Relaxed structures from a DFT study of SiH3SiHSiH3 adsorbed on Si-terminated tetragonal MoSi2(112) precovered with 4.0 N(CH3)2 per nm²

They can include metastable forms and reference structures, such as a clean host or a free molecule. Learned potentials proposed many of the starting structures, and made any amorphous part.

A slab (C10H37Mo24N5Si63), relaxed in rev-vdW-DF2 with the first 48 atoms held:
139
Lattice="12.8556 0 0 -3.222 9.6417 0 0 0 27.5" pbc="T T F"
Si 3.178 3.18 6
Si 9.606 3.18 6
Si -0.039 6.394 6
Si 6.389 6.394 6
Si 3.172 9.608 6
Si 9.6 9.608 6
Si 5.609 2.397 6.673
Si 12.036 2.397 6.673
Si 2.392 5.611 6.673
Si 8.82 5.611 6.673
Si -0.825 8.825 6.673
Si 5.603 8.825 6.673
Mo 1.581 1.583 7.321
Mo 8.009 1.583 7.321
Mo 4.793 4.797 7.321
Mo 11.22 4.797 7.321
Mo 1.576 8.011 7.321
Mo 8.004 8.011 7.321
Si 3.982 0.769 7.968
Si 10.41 0.769 7.968
Si 0.765 3.983 7.968
Si 7.193 3.983 7.968
Si 3.977 7.197 7.968
Si 10.404 7.197 7.968
Si 3.196 3.199 8.641
Si 9.624 3.199 8.641
Si -0.02 6.413 8.641
Si 6.407 6.413 8.641
Si 3.191 9.627 8.641
Si 9.619 9.627 8.641
Mo 5.597 2.385 9.289
Mo 12.024 2.385 9.289
Mo 2.38 5.599 9.289
Mo 8.808 5.599 9.289
Mo -0.836 8.813 9.289
Mo 5.591 8.813 9.289
Si 1.57 1.571 9.937
Si 7.997 1.571 9.937
Si 4.781 4.785 9.937
Si 11.209 4.785 9.937
Si 1.564 7.999 9.937
Si 7.992 7.999 9.937
Si 4 0.787 10.609
Si 10.428 0.787 10.609
Si 0.784 4.001 10.609
Si 7.212 4.001 10.609
Si 3.995 7.215 10.609
Si 10.423 7.215 10.609
Mo 9.628 3.197 11.246
Mo -0.024 6.412 11.235
Mo 9.614 9.628 11.235
Mo 3.194 3.197 11.251
Mo 6.41 6.415 11.258
Mo 3.191 9.629 11.267
Si -0.805 2.406 11.865
Si 5.605 2.401 11.894
Si 2.403 5.616 11.861
Si 8.823 5.614 11.861
Si -0.814 8.828 11.88
Si 5.606 8.835 11.873
Si 8.011 1.586 12.747
Si 7.989 8.008 12.746
Si 1.571 1.585 12.75
Si 4.786 4.794 12.769
Si 11.201 4.778 12.76
Si 1.567 8.013 12.778
Mo 10.451 0.802 13.13
Mo 0.804 4.025 13.143
Mo 7.227 4.013 13.141
Mo 4.002 7.219 13.125
Mo 10.42 7.226 13.12
Mo 3.992 0.793 13.152
Si 9.587 3.144 13.83
Si 3.152 3.182 13.842
Si -0.119 6.402 13.792
Si 6.373 6.389 13.844
Si 3.164 9.62 13.85
Si 9.555 9.603 13.795
Si -0.749 2.494 14.49
Si 5.532 2.563 14.517
Si 8.895 5.651 14.456
Si 2.31 5.825 14.466
Si 5.694 8.828 14.485
Si -0.957 9.053 14.541
N -0.693 2.368 16.227
N 9.043 5.389 16.179
H -1.867 6.177 16.246
N 2.097 6.191 16.161
H 9.721 8.164 16.235
N 5.764 8.852 16.242
H 3.74 7.503 16.262
N -1.187 8.991 16.275
H 10.307 1.41 16.369
H 1.268 3.124 16.381
H 7.175 4.467 16.405
H 0.326 5.079 16.375
H 7.29 7.391 16.381
H 7.393 0.574 16.453
H 2.155 8.292 16.457
H 3.952 0.083 16.692
H 10.886 4.457 16.675
H 5.09 5.96 16.68
C 2.74 7.383 16.691
H 3.389 2.452 16.78
Si 4.854 2.769 16.816
H 8.55 3.394 16.756
C 10.374 5.433 16.767
C 8.179 4.438 16.852
C 0.879 5.875 16.885
H 0.219 6.76 16.942
C -2.428 8.628 16.938
C 11.091 1.813 17.023
C 0.492 2.667 17.01
C 6.764 8.126 17.006
C 8.157 0.066 17.065
C -0.176 9.405 17.224
H 7.52 8.801 17.444
H -2.91 9.515 17.384
H 0.912 1.747 17.452
H 8.74 0.846 17.589
H 11.46 0.998 17.671
H 10.646 2.576 17.693
Si 4.835 4.927 17.721
H 2.697 0.608 17.847
H 0.255 3.352 17.845
H 10.317 5.698 17.839
H 2.831 7.311 17.789
H 6.285 7.582 17.841
H -2.236 7.916 17.759
H 4.423 9.114 17.845
H 8.104 4.679 17.926
H 1.11 5.549 17.916
H 0.091 8.581 17.912
H 3.525 5.164 18.402
H 5.539 0.202 18.795
Si 5.636 1.693 18.76
H 5.889 5.078 18.776
H 7.052 2.078 19.052
H 4.791 2.217 19.883

A slab (C10H37Mo24N5Si63), relaxed in rev-vdW-DF2 with the first 48 atoms held:
139
Lattice="12.8556 0 0 -3.222 9.6417 0 0 0 27.5" pbc="T T F"
Si 3.178 3.18 6
Si 9.606 3.18 6
Si -0.039 6.394 6
Si 6.389 6.394 6
Si 3.172 9.608 6
Si 9.6 9.608 6
Si 5.609 2.397 6.673
Si 12.036 2.397 6.673
Si 2.392 5.611 6.673
Si 8.82 5.611 6.673
Si -0.825 8.825 6.673
Si 5.603 8.825 6.673
Mo 1.581 1.583 7.321
Mo 8.009 1.583 7.321
Mo 4.793 4.797 7.321
Mo 11.22 4.797 7.321
Mo 1.576 8.011 7.321
Mo 8.004 8.011 7.321
Si 3.982 0.769 7.968
Si 10.41 0.769 7.968
Si 0.765 3.983 7.968
Si 7.193 3.983 7.968
Si 3.977 7.197 7.968
Si 10.404 7.197 7.968
Si 3.196 3.199 8.641
Si 9.624 3.199 8.641
Si -0.02 6.413 8.641
Si 6.407 6.413 8.641
Si 3.191 9.627 8.641
Si 9.619 9.627 8.641
Mo 5.597 2.385 9.289
Mo 12.024 2.385 9.289
Mo 2.38 5.599 9.289
Mo 8.808 5.599 9.289
Mo -0.836 8.813 9.289
Mo 5.591 8.813 9.289
Si 1.57 1.571 9.937
Si 7.997 1.571 9.937
Si 4.781 4.785 9.937
Si 11.209 4.785 9.937
Si 1.564 7.999 9.937
Si 7.992 7.999 9.937
Si 4 0.787 10.609
Si 10.428 0.787 10.609
Si 0.784 4.001 10.609
Si 7.212 4.001 10.609
Si 3.995 7.215 10.609
Si 10.423 7.215 10.609
Mo 9.628 3.197 11.245
Mo -0.024 6.412 11.235
Mo 9.614 9.628 11.235
Mo 3.194 3.197 11.251
Mo 6.411 6.415 11.258
Mo 3.191 9.629 11.267
Si -0.805 2.406 11.865
Si 5.605 2.401 11.894
Si 2.404 5.616 11.861
Si 8.823 5.614 11.861
Si -0.813 8.828 11.879
Si 5.606 8.835 11.874
Si 8.012 1.586 12.747
Si 7.989 8.007 12.743
Si 1.571 1.584 12.752
Si 4.786 4.794 12.77
Si 11.201 4.778 12.761
Si 1.567 8.014 12.778
Mo 10.451 0.802 13.131
Mo 0.804 4.025 13.143
Mo 7.228 4.013 13.141
Mo 4.002 7.219 13.125
Mo 10.42 7.226 13.121
Mo 3.992 0.793 13.151
Si 9.587 3.143 13.829
Si 3.153 3.182 13.843
Si -0.119 6.402 13.792
Si 6.375 6.387 13.845
Si 3.166 9.619 13.85
Si 9.556 9.601 13.795
Si -0.745 2.489 14.491
Si 5.538 2.555 14.516
Si 8.9 5.648 14.456
Si 2.31 5.824 14.467
Si 5.707 8.817 14.487
Si -0.955 9.05 14.54
N -0.689 2.363 16.228
N 9.044 5.389 16.18
N 2.097 6.191 16.162
H 9.728 8.16 16.241
N 5.77 8.837 16.244
H -1.865 6.173 16.251
H 3.744 7.499 16.263
N -1.182 8.989 16.274
H 10.314 1.4 16.369
H 1.269 3.125 16.384
H 7.174 4.47 16.401
H 0.327 5.079 16.376
H 7.313 7.392 16.382
H 7.385 0.541 16.458
H 2.16 8.291 16.46
H 3.958 0.083 16.687
H 10.884 4.453 16.68
H 5.091 5.959 16.679
C 2.743 7.38 16.692
H 3.393 2.45 16.779
Si 4.857 2.767 16.815
H 8.546 3.397 16.759
C 10.373 5.43 16.77
C 8.176 4.441 16.852
C 0.88 5.875 16.886
H 0.22 6.76 16.942
C -2.42 8.625 16.941
C 11.095 1.807 17.024
C 0.493 2.668 17.012
C 6.775 8.118 17.009
C 8.161 0.049 17.067
C -0.169 9.406 17.22
H -2.902 9.512 17.388
H 0.914 1.75 17.459
H 7.521 8.8 17.452
H 8.74 0.842 17.577
H 11.466 0.995 17.673
H 10.647 2.57 17.691
Si 4.837 4.925 17.719
H 2.704 0.61 17.843
H 0.252 3.354 17.845
H 10.314 5.695 17.842
H 2.835 7.307 17.791
H 6.3 7.564 17.839
H -2.225 7.914 17.762
H 8.098 4.684 17.925
H 1.111 5.549 17.917
H 0.099 8.582 17.91
H 4.442 9.099 17.857
H 3.527 5.158 18.398
H 5.546 0.204 18.801
Si 5.641 1.696 18.761
H 5.89 5.076 18.775
H 7.058 2.081 19.05
H 4.799 2.224 19.884

A slab (C10H37Mo24N5Si63), relaxed in rev-vdW-DF2 with the first 48 atoms held:
139
Lattice="12.8556 0 0 -3.222 9.6417 0 0 0 27.5" pbc="T T F"
Si 3.178 3.18 6
Si 9.606 3.18 6
Si -0.039 6.394 6
Si 6.389 6.394 6
Si 3.172 9.608 6
Si 9.6 9.608 6
Si 5.609 2.397 6.673
Si 12.036 2.397 6.673
Si 2.392 5.611 6.673
Si 8.82 5.611 6.673
Si -0.825 8.825 6.673
Si 5.603 8.825 6.673
Mo 1.581 1.583 7.321
Mo 8.009 1.583 7.321
Mo 4.793 4.797 7.321
Mo 11.22 4.797 7.321
Mo 1.576 8.011 7.321
Mo 8.004 8.011 7.321
Si 3.982 0.769 7.968
Si 10.41 0.769 7.968
Si 0.765 3.983 7.968
Si 7.193 3.983 7.968
Si 3.977 7.197 7.968
Si 10.404 7.197 7.968
Si 3.196 3.199 8.641
Si 9.624 3.199 8.641
Si -0.02 6.413 8.641
Si 6.407 6.413 8.641
Si 3.191 9.627 8.641
Si 9.619 9.627 8.641
Mo 5.597 2.385 9.289
Mo 12.024 2.385 9.289
Mo 2.38 5.599 9.289
Mo 8.808 5.599 9.289
Mo -0.836 8.813 9.289
Mo 5.591 8.813 9.289
Si 1.57 1.571 9.937
Si 7.997 1.571 9.937
Si 4.781 4.785 9.937
Si 11.209 4.785 9.937
Si 1.564 7.999 9.937
Si 7.992 7.999 9.937
Si 4 0.787 10.609
Si 10.428 0.787 10.609
Si 0.784 4.001 10.609
Si 7.212 4.001 10.609
Si 3.995 7.215 10.609
Si 10.423 7.215 10.609
Mo 9.628 3.197 11.245
Mo -0.024 6.412 11.235
Mo 9.614 9.628 11.235
Mo 3.194 3.197 11.251
Mo 6.41 6.415 11.258
Mo 3.19 9.629 11.267
Si 5.605 2.401 11.894
Si 12.05 2.406 11.865
Si 2.404 5.616 11.861
Si 8.823 5.613 11.861
Si -0.814 8.828 11.879
Si 5.606 8.835 11.873
Si 8.012 1.586 12.748
Si 7.989 8.008 12.743
Si 1.571 1.584 12.752
Si 4.786 4.794 12.77
Si 11.201 4.778 12.761
Si 1.567 8.013 12.777
Mo 10.451 0.802 13.131
Mo 0.804 4.025 13.143
Mo 7.228 4.012 13.141
Mo 4.002 7.219 13.125
Mo 10.42 7.226 13.12
Mo 3.991 0.793 13.152
Si 9.587 3.143 13.829
Si 3.153 3.183 13.843
Si -0.119 6.402 13.792
Si 6.374 6.388 13.845
Si 3.164 9.619 13.85
Si 9.556 9.602 13.794
Si -0.744 2.489 14.491
Si 5.536 2.555 14.517
Si 8.895 5.65 14.456
Si 2.311 5.825 14.467
Si 5.703 8.82 14.486
Si -0.956 9.048 14.54
N -0.69 2.359 16.227
N 9.038 5.389 16.18
N 2.097 6.189 16.162
H 9.719 8.153 16.231
N 5.759 8.844 16.243
H -1.868 6.167 16.251
H 3.741 7.501 16.266
N -1.19 8.983 16.274
H 7.398 0.58 16.443
H 10.316 1.392 16.362
H 1.268 3.121 16.387
H 7.168 4.471 16.402
H 0.328 5.074 16.373
H 7.282 7.38 16.395
H 2.156 8.289 16.467
H 3.949 0.069 16.699
H 10.877 4.448 16.677
H 5.081 5.948 16.677
C 2.741 7.378 16.696
H 3.389 2.438 16.776
Si 4.853 2.757 16.816
H 8.539 3.394 16.752
C 8.171 4.439 16.85
C 10.369 5.426 16.77
C 0.877 5.872 16.883
H 0.215 6.755 16.936
C -2.433 8.621 16.933
C 11.094 1.8 17.02
C 0.491 2.664 17.014
C 6.751 8.115 17.016
C 8.156 0.068 17.059
C -0.181 9.396 17.227
H -2.918 9.509 17.375
H 0.912 1.746 17.461
H 7.505 8.789 17.459
H 8.743 0.845 17.583
H 11.465 0.987 17.669
H 10.642 2.561 17.687
Si 4.828 4.915 17.719
H 2.691 0.601 17.847
H 0.249 3.35 17.846
H 10.312 5.689 17.842
H 2.834 7.302 17.794
H 6.265 7.572 17.847
H -2.243 7.912 17.758
H 4.414 9.123 17.839
H 8.095 4.677 17.924
H 1.107 5.548 17.916
H 0.079 8.571 17.917
H 3.517 5.148 18.399
H 5.541 0.194 18.801
Si 5.632 1.686 18.764
H 5.881 5.069 18.775
H 7.046 2.076 19.058
H 4.782 2.209 19.884

A slab (C10H37Mo24N5Si63), relaxed in rev-vdW-DF2 with the first 48 atoms held:
139
Lattice="12.8556 0 0 -3.222 9.6417 0 0 0 27.5" pbc="T T F"
Si 3.178 3.18 6
Si 9.606 3.18 6
Si -0.039 6.394 6
Si 6.389 6.394 6
Si 3.172 9.608 6
Si 9.6 9.608 6
Si 5.609 2.397 6.673
Si 12.036 2.397 6.673
Si 2.392 5.611 6.673
Si 8.82 5.611 6.673
Si -0.825 8.825 6.673
Si 5.603 8.825 6.673
Mo 1.581 1.583 7.321
Mo 8.009 1.583 7.321
Mo 4.793 4.797 7.321
Mo 11.22 4.797 7.321
Mo 1.576 8.011 7.321
Mo 8.004 8.011 7.321
Si 3.982 0.769 7.968
Si 10.41 0.769 7.968
Si 0.765 3.983 7.968
Si 7.193 3.983 7.968
Si 3.977 7.197 7.968
Si 10.404 7.197 7.968
Si 3.196 3.199 8.641
Si 9.624 3.199 8.641
Si -0.02 6.413 8.641
Si 6.407 6.413 8.641
Si 3.191 9.627 8.641
Si 9.619 9.627 8.641
Mo 5.597 2.385 9.289
Mo 12.024 2.385 9.289
Mo 2.38 5.599 9.289
Mo 8.808 5.599 9.289
Mo -0.836 8.813 9.289
Mo 5.591 8.813 9.289
Si 1.57 1.571 9.937
Si 7.997 1.571 9.937
Si 4.781 4.785 9.937
Si 11.209 4.785 9.937
Si 1.564 7.999 9.937
Si 7.992 7.999 9.937
Si 4 0.787 10.609
Si 10.428 0.787 10.609
Si 0.784 4.001 10.609
Si 7.212 4.001 10.609
Si 3.995 7.215 10.609
Si 10.423 7.215 10.609
Mo 9.628 3.197 11.245
Mo -0.024 6.412 11.235
Mo 9.614 9.628 11.235
Mo 3.194 3.197 11.251
Mo 6.411 6.415 11.258
Mo 3.191 9.629 11.267
Si -0.805 2.406 11.865
Si 5.605 2.401 11.894
Si 2.404 5.616 11.861
Si 8.823 5.614 11.861
Si -0.813 8.828 11.879
Si 5.606 8.835 11.873
Si 8.012 1.586 12.747
Si 7.989 8.008 12.744
Si 1.571 1.584 12.752
Si 4.787 4.794 12.77
Si 11.201 4.778 12.761
Si 1.567 8.013 12.778
Mo 10.451 0.802 13.131
Mo 0.804 4.025 13.142
Mo 7.228 4.013 13.141
Mo 4.002 7.219 13.125
Mo 10.42 7.226 13.121
Mo 3.992 0.793 13.152
Si 9.587 3.143 13.829
Si 3.153 3.183 13.843
Si -0.119 6.402 13.792
Si 6.374 6.388 13.845
Si 3.164 9.62 13.85
Si 9.556 9.602 13.795
Si -0.746 2.491 14.49
Si 5.535 2.558 14.517
Si 8.896 5.651 14.456
Si 2.311 5.824 14.466
Si 5.701 8.823 14.485
Si -0.956 9.05 14.54
N -0.688 2.364 16.226
N 9.042 5.389 16.18
H -1.866 6.173 16.248
N 2.098 6.19 16.161
H 9.725 8.159 16.239
N 5.763 8.848 16.242
H 3.744 7.499 16.263
N -1.184 8.987 16.274
H 7.395 0.573 16.448
H 10.315 1.402 16.368
H 1.271 3.124 16.381
H 7.173 4.468 16.403
H 0.328 5.077 16.375
H 7.296 7.393 16.386
H 2.159 8.29 16.46
H 3.956 0.078 16.689
H 10.883 4.453 16.674
H 5.09 5.957 16.68
C 2.743 7.38 16.692
H 3.39 2.449 16.78
Si 4.854 2.765 16.815
H 8.547 3.394 16.753
C 10.373 5.43 16.768
C 8.177 4.438 16.85
C 0.88 5.873 16.885
H 0.22 6.758 16.94
C -2.423 8.624 16.94
C 11.097 1.807 17.023
C 0.496 2.665 17.009
C 6.761 8.123 17.011
C 8.157 0.066 17.062
C -0.171 9.402 17.222
H -2.905 9.511 17.387
H 0.918 1.746 17.451
H 7.511 8.8 17.456
H 8.742 0.846 17.583
H 11.468 0.993 17.67
H 10.649 2.569 17.692
Si 4.835 4.923 17.72
H 2.702 0.605 17.844
H 0.259 3.349 17.844
H 10.316 5.693 17.84
H 2.835 7.306 17.79
H 6.28 7.573 17.84
H -2.229 7.912 17.761
H 4.421 9.118 17.843
H 8.101 4.678 17.925
H 1.111 5.548 17.916
H 0.096 8.578 17.91
H 3.526 5.158 18.402
H 5.542 0.201 18.799
Si 5.636 1.693 18.762
H 5.89 5.073 18.776
H 7.052 2.079 19.054
H 4.791 2.219 19.883

A slab (C10H30Mo24N5Si60), relaxed in rev-vdW-DF2 with the first 48 atoms held:
129
Lattice="12.8556 0 0 -3.222 9.6417 0 0 0 27.5" pbc="T T F"
Si 3.178 3.18 6
Si 9.606 3.18 6
Si -0.039 6.394 6
Si 6.389 6.394 6
Si 3.172 9.608 6
Si 9.6 9.608 6
Si 5.609 2.397 6.673
Si 12.036 2.397 6.673
Si 2.392 5.611 6.673
Si 8.82 5.611 6.673
Si -0.825 8.825 6.673
Si 5.603 8.825 6.673
Mo 1.581 1.583 7.321
Mo 8.009 1.583 7.321
Mo 4.793 4.797 7.321
Mo 11.22 4.797 7.321
Mo 1.576 8.011 7.321
Mo 8.004 8.011 7.321
Si 3.982 0.769 7.968
Si 10.41 0.769 7.968
Si 0.765 3.983 7.968
Si 7.193 3.983 7.968
Si 3.977 7.197 7.968
Si 10.404 7.197 7.968
Si 3.196 3.199 8.641
Si 9.624 3.199 8.641
Si -0.02 6.413 8.641
Si 6.407 6.413 8.641
Si 3.191 9.627 8.641
Si 9.619 9.627 8.641
Mo 5.597 2.385 9.289
Mo 12.024 2.385 9.289
Mo 2.38 5.599 9.289
Mo 8.808 5.599 9.289
Mo -0.836 8.813 9.289
Mo 5.591 8.813 9.289
Si 1.57 1.571 9.937
Si 7.997 1.571 9.937
Si 4.781 4.785 9.937
Si 11.209 4.785 9.937
Si 1.564 7.999 9.937
Si 7.992 7.999 9.937
Si 4 0.787 10.609
Si 10.428 0.787 10.609
Si 0.784 4.001 10.609
Si 7.212 4.001 10.609
Si 3.995 7.215 10.609
Si 10.423 7.215 10.609
Mo 9.615 3.2 11.244
Mo 3.191 9.631 11.249
Mo 9.617 9.625 11.244
Mo 3.195 3.199 11.256
Mo -0.021 6.417 11.259
Mo 6.411 6.406 11.26
Si 5.617 2.406 11.841
Si 12.047 2.406 11.863
Si 2.398 5.611 11.874
Si 8.832 5.614 11.869
Si -0.82 8.828 11.866
Si 5.617 8.822 11.874
Si 8.013 1.59 12.71
Si 4.775 4.816 12.748
Si 1.564 8.015 12.749
Si 1.564 1.576 12.766
Si 11.195 4.787 12.781
Si 7.989 8.012 12.764
Mo 4.015 0.802 13.147
Mo 10.442 0.806 13.128
Mo 0.777 4.007 13.13
Mo 3.999 7.227 13.124
Mo 10.433 7.233 13.146
Mo 7.229 4.015 13.159
Si 9.576 3.174 13.831
Si -0.093 6.397 13.843
Si 3.151 9.61 13.818
Si 9.543 9.616 13.823
Si 3.101 3.225 13.851
Si 6.348 6.426 13.853
Si 5.531 2.547 14.277
Si -0.845 2.538 14.486
Si 8.793 5.774 14.491
Si 2.247 5.889 14.484
Si -0.913 9.041 14.487
Si 5.493 9.093 14.482
H 4.336 5.1 16.136
N -0.824 2.485 16.223
N 8.853 5.554 16.224
N 2.384 5.886 16.229
N 5.498 9.031 16.235
N -0.919 9.167 16.227
H 4.206 0.419 16.291
H 0.906 3.671 16.344
H -1.975 6.119 16.31
H 7.491 8.34 16.292
H 10.277 1.326 16.404
H 6.889 4.819 16.436
H 10.024 8.319 16.494
H 6.772 0.124 16.554
H 0.51 6.773 16.605
C 7.864 4.766 16.94
C 3.534 5.275 16.871
C 10.15 5.536 16.888
C 6.565 8.287 16.885
C 3.348 0.229 16.951
C 11.064 1.768 17.031
C 0.228 3.107 17.001
H 8.152 3.695 16.997
H 10.537 4.503 16.972
H 6.305 7.215 17.006
C 4.282 9.094 17.027
C -2.049 8.83 17.073
C 1.388 6.393 17.151
H 3.803 8.103 17.155
H 2.988 1.204 17.338
H 3.272 4.299 17.335
H 0.734 0.099 17.523
H 11.549 0.956 17.605
H 0.822 2.351 17.553
H 3.94 5.926 17.668
H 10.585 2.447 17.765
H -0.2 3.8 17.751
H 1.796 7.229 17.753
H 0.471 9.273 17.816
H 1.049 5.613 17.86
H 10.072 5.963 17.905
H -1.739 8.166 17.902
H 6.77 8.703 17.889
H 7.751 5.146 17.973
H 4.51 9.499 18.03
